Calculated properties

According to HISS, the (11-20) surface of Sc2InSe in R-3m (7.3 Å film) (remark: doubtful: it includes the strain energy of another functional's geometry) has a surface energy per unit area of 1.07 J/m^2.
At the PET-OMat-S+D3(BJ) (machine-learned potential) level, the (010) surface of Bi4S5Se in C2/m (8.1 Å film) shows a surface energy per unit area of 0.45 J/m^2.